Crystal; Space group; System; Theory; Remark; Result
adsorbate-free Rh(111); -; Si atom (bonded to 3 Rh of the surface) of the adsorbed product of the step SiH3* → SiH2* + H* (earlier: SiH4 dissociates at its bond to H), coverage 1.01 per nm²; r2SCAN ΔSCF on r2SCAN+rVV10 geometries; "its lab check passed, but had no case like this; two H had left the Si atom beforehand, which the equation doesn't show; the product may have lower forms"; binding energy of the Si 2p3/2 photoemission line (zero at the Fermi level, calibrated using one measured line) 98.59 eV
gaseous vinyltrimethylsilane (SiMe3(vinyl)); -; "C atom (bonded to 3 H and Si; one of 3 alike), isolated molecule"; HSE06 ΔSCF on r2SCAN+rVV10 geometries; -; "C 1s BE (vs. E_vac, one-point calibration to experiment) 289.75 eV; C 1s chemical shift referenced to the carbon atom bonded to 4 H in the free CH4 molecule -1.09 eV"
bare amorphous InGaZnO4; -; "Si atom (in Cl2HSi; bonded to H and 2 Cl, and to O of the surface) of reacted SiHCl3 (split into Cl2HSi (on O and Zn) and Cl (on Ga)), coverage 0.86 per nm²"; PBEsol ΔSCF on r2SCAN+rVV10 geometries; "not checked against measurements; one small patch, and a learned potential made the glass; other products may be lower"; ΔEb(Si 2p3/2) relative to the Si site with bonds to H and 3 Cl in an isolated SiHCl3 molecule -0.97 eV
an O vacancy in amorphous Ga-Zn oxide (Ga:Zn = 1:2); -; 156-atom sample no. 2, Fermi level at the conduction band minimum, against ½O2; HISS; "a learned potential made the glass; not checked against measurements"; ΔEf of the most stable configuration among the sites, q = +2 3.56 eV
MoO(OH)Cl2(ads) → MoOCl2(ads) + OH(ads) on Mo(110); -; -; RPBE//rev-vdW-DF2; this method puts whole depositions too far uphill; reaction energy E_rxn, non-interacting separate adsorbates -0.45 eV
pristine NiSi(010) in the Pnma setting with b as the smallest lattice parameter; -; "surface Ni atom (bonded to 5 Si, and to Se of the adsorbate; level with the adsorbate-free surface's top heavy atom) beside reacted H2Se (split into Se (on Ni and Si) and 2 × H (on Si)), coverage 0.89 per nm²"; r2SCAN ΔSCF on r2SCAN+rVV10 geometries; "its lab check passed, but had no case like this; the thin slab distorts; the surface is metastable, as it has a lower form; other products may be lower"; "Ni 2p3/2 binding energy shift relative to the substrate peak -0.69 eV; initial-state term of ΔEB(Ni 2p3/2) relative to the substrate line -0.47 eV; Ni 2p3/2 XPS shift due to final-state effects, measured from the substrate's own peak -0.22 eV"
gas-phase dissociative ionization e⁻ + MoO2Cl2(OMe2) → MoO2Cl(OMe2) + Cl⁺ + 2 e⁻; -; -; B2GP-PLYP-D3(BJ)//ωB97X-D3(BJ); not checked against measurements; thermodynamic energy threshold E_thr at 0 K 16.62 eV
gaseous V(NtBu)Et3; -; -; PBE0-D3(BJ); -; "d(V-N), centre to ligand 1.607 Å; d(V-C), centre to ligand 2.011 Å; IAO atomic charge at the V center 1.19 e; QTAIM charge on the central V 1.82 e"
Mo substituting for Sc at the Σ5 (210)[001] symmetric tilt grain boundary in L12 Al3Sc; -; 2.68 solute atoms per nm²; r2SCAN + Landauer transport; "this method missed its lab check on pure metals' clean boundaries; may not be converged"; "RA_doped − RA_clean 0.68 fΩ m²; specific resistance (resistance × area) 2.22 fΩ m²; mean reflection coefficient for electrons 56.1 %; Landauer conductance per unit area 0.2527 ×10¹⁵ S/m²"
gas-phase dissociative electron attachment e⁻ + Sb(OEt)2 → Sb(OEt) + OEt⁻; -; -; CCSD(T)//ωB97X-D3(BJ); not checked against measurements; thermodynamic energy threshold E_thr at 0 K 1.25 eV
dissociation of [Ge(OH)(H2O)3]⁺ into [Ge(OH)2(H2O)], H2O and H⁺ in water; -; -; PBE0-D3(BJ)/SMD//B3LYP-D4 with no outer waters and a literature proton hydration energy; "the same calculation in ωB97M-V/SMD missed its lab check; the method's mean absolute error on like measurements is 4.1 log units"; negative base-10 logarithm of the acid dissociation constant at 25 °C -2.8
polar Pca2₁ HfO2 containing Y on 6.25% of cation sites together with compensating O-site vacancies on 1.56% of O sites; -; (111) film at -3% biaxial strain, one quasi-random Hf30Y2O63 cell, single domain, axis 1 the long one and 3 along the polarization as counted from fluorite; DFT-LDA; not checked against measurements; "stiffness tensor element c44 89 GPa; stiffness tensor element c55 92 GPa; stiffness tensor element c66 135 GPa"
amorphous InGaZnO_x (In/Ga/Zn molar ratio 1/1/2); -; "Zn atom (bonded to 4 O; 3.44 Å from the defect) at an O vacancy (charge 0; the missing O was bonded to 2 Ga and 1 Zn; nearest metals Ga at 1.5 Å, Ga at 1.8 Å, Ga at 3.2 Å, Zn at 3.3 Å and Zn at 3.4 Å)"; r²SCAN; "such values missed their lab check; a learned potential made the glass; includes a lasting rearrangement of the glass"; "QCC C_Q for Zn-67 -17.9 MHz; electric field gradient asymmetry parameter 0.44"
adsorbed SiN(C(CH3)(NCH3))(CH3) on the (10-11) surface of ruthenium; -; -; RPBE//rev-vdW-DF2; "the same calculation in rev-vdW-DF2 missed its lab check; some starts fell apart, so it may be short-lived"; formation energy relative to CH4(g), NH3(g), SiH4(g) and H2(g) 3.24 eV
adsorbate-free Ir(111); -; "C atom (in C6H18HfN3; bonded to 3 H and N; C-N 1.45 Å) of the adsorbed product of the step Hf(NMe2)4 → Hf(NMe2)3* + NMe2*, coverage 0.98 per nm²"; r2SCAN on r2SCAN+rVV10 geometries; the product may have lower forms; Bader charge on C in the ground state 0.39 e
amorphous SiO2 with 4.1 OH per nm²; -; "reaction O-H* + Mo(C6H6)2 → O-Mo(C6H6)(C6H6·H)* at a full inhibitor layer of acetic acid (bound by AcOH + OH* → C2H3O2* + H2O; 3.4 per nm²), 1.45 nm² cell"; r2SCAN+rVV10; "one patch of a glass that a learned potential made; the slab has a lower form"; "H–C distance of the forming or breaking bond in the activated complex 1.38 Å; Mo–O distance of the forming or breaking bond in the activated complex 2.62 Å; O–H distance of the forming or breaking bond in the activated complex 1.30 Å; Mo–C distance of the forming or breaking bond in the activated complex 2.31 Å"
gas-phase dissociation HfCl3(StBu) → HfCl3 + StBu; -; -; PBE0-D3(BJ)//ωB97X-D3(BJ); not checked against measurements; bond cleavage energy at 0 K 3.93 eV
hafnium nitride (HfN); No. 225; one H atom captured by the N monovacancy, H next to 6 Hf; RPBE on rescaled r2SCAN geometries; not checked against measurements; "Eb of interstitial H to the vacancy (no ZPE, Eb > 0 for attraction) 1.54 eV; trapping energy of interstitial hydrogen at the vacancy (positive if trapping is favourable, including r2SCAN zero-point energy) 1.68 eV"
aqueous cleavage of the Si-As bond of SiH2(OH)-AsH2 (a cluster model of arsenic-doped silicon) by HF; -; 3 further explicit waters, etchant at 1 mol/L, associative path; ωB97M-V/C-PCM//B3LYP-D4; this method missed its lab check; "G_rel of the reactant complex (RC) at 25 °C, with the infinitely separated reactants set to zero 26.6 kJ mol⁻¹; ΔG‡(TS1) relative to separated reactants (Si–F formation + 2 H transfers, 25 °C) 60.7 kJ mol⁻¹; free energy of the adduct intermediate relative to the isolated reactants at 25 °C 50.6 kJ mol⁻¹; ΔG(separated reactants → TS2) for Si–As bond cleavage with 2 transfers of H at 25 °C 57.9 kJ mol⁻¹; ΔGPC relative to isolated reactants (T = 25 °C) -67.3 kJ mol⁻¹"
clean AlN(10-10) surface with an adsorbed W_3 cluster; -; lowest flat-lying form; r2SCAN+rVV10; -; "shortest W-W distance in the cluster 2.33 Å; shortest interatomic distance to N in the surface 2.02 Å; net atomic charge summed over the cluster, Bader method -0.12 e; μ_spin(cluster), Hirshfeld 1.6 Bohr magnetons; adhesion energy relative to the free cluster frozen in its supported geometry (positive = bound) 7.46 eV"
Si4O5N2 layer on the (001) surface of silicon; -; "Si atom (bonded to 2 O at 1.59 to 1.63 Å and 2 N at 1.72 to 1.78 Å; 2.5 Å from the defect's centre; 1.5 Å into the amorphous Si4O5N2 from the interface) at a Si dangling bond (backed by two N and one O) (charge +1; 1.4 Å into the amorphous Si4O5N2 from the interface) in a stack"; HSE06 ΔSCF; "atoms' shifts narrowly missed their lab check; one small model of the interface; the frozen core made Si's shifts 12% too large in test molecules"; Si 2p binding energy shift with respect to the same atom without the defect 1.18 eV
w-CoO(0001) with a bridging OH density of 5.7 × 10¹⁴ cm⁻² (Co native oxide model); -; "reaction [C4H9S]* + HfCl4 → Cl* + [C4H9S]HfCl3 at a full inhibitor layer of butanethiol (bound by BuSH + OH* → C4H9S* + H2O; 5.7 per nm²), less one molecule per cell,, 1.40 nm² cell, gas at 10 Pa"; transition-state theory on HSE06-D3(BJ)//r2SCAN+rVV10; "not checked against measurements; from a constrained structure, not a true saddle; the constraint may raise the top; the products lie above the transition state; with estimated vibrations"; "common logarithm of the net per-site reaction rate in s⁻¹ at 150 °C, competition from other reactions ignored -6.8; common logarithm of the net per-site reaction rate in s⁻¹ at 250 °C, competition from other reactions ignored -4.0; common logarithm of the net per-site reaction rate in s⁻¹ at 350 °C, competition from other reactions ignored -2.6"
reaction Ti(CH3CH(CH3)O)3(CH3C(CH3)O)* → Ti(CH3CH(CH3)O)3* + CH3C(CH3)O* on Al-terminated Al3Ti(110); -; -; optB88-vdW//rev-vdW-DF2; the same calculation in rev-vdW-DF2 missed its lab check; activation barrier relative to the adsorbed reactant 1.04 eV
molybdenum substituted for cobalt at the Σ11 (113)[1-10] symmetrical tilt grain boundary in fluorite-structured CoSi2; -; one solute atom per 0.94 nm²; GGA-PBEsol; "not checked against measurements; the fracture surfaces are metastable"; ΔW_sep per solute atom (Rice-Wang), solute at the most stable site of either fracture surface, negative for embrittlement -0.38 eV
biaxially strained Cl-covered Si(001)-(2×1), ε = −1.5%; -; reaction SiCl2(g) + Cl* → SiCl3* (insertion in a surface bond) at a surface Si atom, 2.29 nm² cell; transition-state theory on RPBE//r2SCAN+rVV10; not checked against measurements; "common logarithm of the barrier-crossing frequency per free site, in s⁻¹, from the gas at 1 Torr and 400 °C -7.5; common logarithm of the barrier-crossing frequency per free site, in s⁻¹, from the gas at 1 Torr and 600 °C -5.5; common logarithm of the barrier-crossing frequency per free site, in s⁻¹, from the gas at 1 Torr and 800 °C -4.2; common logarithm of the barrier-crossing frequency per free site, in s⁻¹, from the gas at 1 Torr and 1000 °C -3.2"
amorphous Ga2O3 (a-Ga2O3); -; "Ga atom (bonded to 5 O; 3.49 Å from the defect) at interstitial H (charge -1; as H on metal; nearest metals Ga at 1.5 Å, Ga at 2.7 Å, Ga at 2.9 Å, Ga at 3.1 Å and Ga at 3.4 Å)"; LAK on r2SCAN geometries; "such values missed their lab check; a learned potential made the glass; usually not the lowest form at this charge"; ⁷¹Ga quadrupole coupling constant (C_Q) 14.8 MHz
HZO (HfZrO4); No. 7; Cu_Hf, polar orthorhombic phase, Hf and Zr in alternate (001) planes, charge 0, spin 3/2, about C1 symmetry, nucleus: O with 1 Cu at 2.03 Å, 1 Hf at 2.36 Å and 1 Zr at 2.37 Å, 2.03 Å from the atom with the most spin; PBEsol on HSE06 geometries; a lower, rearranged state exists; "¹⁷O isotropic hyperfine coupling constant -21.2 MHz; anisotropic part b of the ¹⁷O hyperfine interaction (A∥ = a_iso + 2b) -28.3 MHz; ¹⁷O NQCC -8.42 MHz; atomic spin population (Voronoi partitioning) 0.789 electrons"
P42/nmc-phase Hf0.5Zr0.5O2 whose cation sites are 3.12% Sr and whose O sites are 1.56% vacant, the vacancies compensating the dopant; -; clamped to the polar phase's (001) plane at -3% biaxial strain, in its own lowest orientation, one quasi-random Zr16Hf15SrO63 cell; r2SCAN+rVV10; not checked against measurements; average ion-clamped dielectric constant ε∞ 4.88
amorphous InGaZnO_x (In/Ga/Zn molar ratio 1/3/2); -; "Zn atom (bonded to 4 O; 2.91 Å from the defect) at interstitial H (charge -1; as H on metal; nearest metals In at 1.8 Å, Zn at 2.2 Å, Zn at 2.9 Å, Zn at 2.9 Å and Ga at 3.1 Å)"; r²SCAN; "not checked against measurements; a learned potential made the glass; usually not the lowest form at this charge; includes a lasting rearrangement of the glass; without the cell's charged background, about 0.2 eV higher per unit of positive charge; with the core hole its sign may differ"; "ΔEB(Zn 1s, initial state) with respect to the pristine-film Zn average -0.17 eV; initial-state Zn 1s core-level binding energy shift relative to the same atom in the defect-free structure 0.02 eV"
wet-chemical oxidation of the silicon–germanium bond in Si(GeH3)2(OH)–GeH3 (SiGe cluster model) by aqueous peracetic acid; -; 3 further explicit waters, etchant at 1 mol/L, multistep oxidation; ωB97M-V/SMD//B3LYP-D4; "this method missed its lab check; the change with temperature is unreliable; ωB97M-V's barriers for Ge and SiGe are far above those from measured etch rates"; "overall free-energy barrier ΔG‡ (80 °C, largest climb from the reactants or any earlier minimum) 99.5 kJ mol⁻¹; lg(k/s⁻¹) per bond from Eyring theory at 80 °C and c(etchant) = 1 mol/L -1.9"
clean copper (111) surface; -; "reaction [C5H4N]* + Ru(EtCp)2 → EtCp* + [C5H4N]Ru(EtCp)* (Ru(EtCp)2 = bis(ethylcyclopentadienyl)ruthenium) at a full inhibitor layer of pyridine (bound by pyridine → C5H4N* + ½ H2; 4.7 per nm²), less one molecule per cell,, 1.48 nm² cell, gas at 10 Pa"; transition-state theory on r2SCAN+rVV10; "not checked against measurements; from a constrained structure, not a true saddle; the final products' energy is unknown; with estimated vibrations"; "common logarithm of the net per-site reaction rate in s⁻¹ at 150 °C, competition from other reactions ignored -48.9; common logarithm of the net per-site reaction rate in s⁻¹ at 250 °C, competition from other reactions ignored -39.6; common logarithm of the net per-site reaction rate in s⁻¹ at 350 °C, competition from other reactions ignored -33.3"
layer of atomic fluorine adsorbed on the silicon-terminated (10-11) face of hexagonal MoSi2; -; 1.07 nm² cell; rev-vdW-DF2; "the surface itself rearranges; at best metastable in rev-vdW-DF2; may be far too high, as forms that rebuild the surface were set aside"; "surface work function at 15.0 adsorbates/nm² 6.20 eV; q_Bader per adsorbate (average, 15.0 nm⁻²) -0.85 e; surface work function at 16.9 adsorbates/nm² 6.73 eV; q_Bader per adsorbate (average, 16.9 nm⁻²) -0.84 e; surface work function at 19.7 adsorbates/nm² 7.11 eV; q_Bader per adsorbate (average, 19.7 nm⁻²) -0.85 e"